Calculations on HgCs2F4 (I4/mmm, #139) with DFT (r2SCAN) yield a theoretical density of 5.76 g/cm3, an energy relative to competing phases of -8 meV per atom and an energy of cohesion of 3.17 eV/atom.

With DFT (PBE), we obtain for Gd3PdAl5 (P-62m) a calculated band gap Eg of 0.00 eV.